First-principles data

According to r2SCAN meta-GGA, InAgBaP₂ (space group C2/m, no. 12) has a hole mass (harmonic mean over directions) of 0.563 m_e. According to HSE06 hybrid DFT, a Pd_Au center (site 4 of 4) in Au₈Ca₃Si₃ (space group P1̄, no. 2) (substituted fraction x = 1/16) has a density of states within about 0.4 eV of the Fermi level of 0.306 states/eV per atom. At the HSE06 hybrid DFT level, the (101) Al₂Ta₃ surface (space group P4/mbm, no. 127) (10.8 Å thick film) shows a work function of 3.8 eV. At the LAK level, a neutral Ti vacancy (10-fold site) in Ti2PtNiSi2 (space group R3m) (24-atom cell, from the pure elements) (remark: doubtful: it includes the strain energy of another functional's geometry) shows a formation energy of 4.3 eV. At the HSE06 hybrid DFT level, a two-dimensional (2D) nanosheet of CrTiCl₆ shows a net magnetic moment of 0.5 μB per atom. According to PBE0, a Pd_Sb center (site 2 of 2) in hexagonal GST-147 (space group P3̄m1, no. 164) (substituted fraction x = 1/16) (remark: doubtful: the moment doesn't fit the electron count, so bands are partly filled on this k-mesh) has a theoretical widest gap near the Fermi level of 0.299 eV, a theoretical gap between filled and empty levels of 0.000 eV, a net spin moment of the cell of 1.5 μB and a largest spin moment on one atom of 0.624 μB. In the lab, GeSb4Te7 (amorphous) shows an optical gap of 0.5 eV (film, optical transmission). According to WC, a neutral Ge vacancy in HfGeO4 (space group P4/nbm) (48-atom cell) (remark: doubtful: the moment doesn't fit the electron count, so bands are partly filled on this k-mesh) has a net spin moment of the cell of 1.223 μB and a largest spin moment on one atom of 0.250 μB. According to r2SCAN+SOC, a neutral H interstitial in RhPd3 (space group Pm-3m) (32-atom cell) has a density of states within about 0.4 eV of the Fermi level of 1.523 states/eV per atom. At the rVV10 level, SbSeCl (space group C2/m, no. 12) shows a formation energy of -0.6 eV per atom. At the DFT-LDA level, a neutral Na_Ag center in AgNa₂PO₄ (space group I4̄2m, no. 121) (pure-element reservoirs, 32-atom supercell) (remark: doubtful: it includes the strain energy of another functional's geometry) shows a formation energy of -3.2 eV. According to BEEF-vdW, a Mo_Ta center (site 1 of 2) in ordered Ta₀.₃₇₅Nb₀.₆₂₅N (space group P6̄m2, no. 187) (11.1% Mo substitution) has a density of states within about 0.4 eV of the Fermi level of 0.184 states/eV per atom. According to PBEsol+DMFT, the (100) Al₄Nb₂La surface (space group I4/mmm, no. 139) (3.5 Å thick film) has a theoretical band gap of 0.0 eV. According to r2SCAN meta-GGA, Bi₂RhCa (space group P4/nmm, no. 129) has a volume of 26 Å³ per atom. At the DFT (PBEsol) level, the (010) surface of BaCoO3 (space group Cmcm) (9.6 Å film) shows a theoretical band gap of 0.0 eV. At the PBEsol+DMFT level, a two-dimensional (2D) nanosheet of MoCu₂Se₄ (space group P4̄2m, no. 111) (1-layer slab) shows a largest lasting moment of a d shell in the paramagnet of 0.039 μB and a largest instantaneous moment of a d shell of 1.752 μB. At the CAM-B3LYP level, CoAl2S4 (space group I41/amd) (remark: not the ground state) shows a theoretical widest gap near the Fermi level of 5.133 eV, a theoretical gap between filled and empty levels of 5.133 eV and a largest spin moment on one atom of 2.602 μB.